{"formula": "BaTa8O12", "sg": "No. 148", "xc": "DFT (r2SCAN)", "net moment [μB/atom]": 0.00}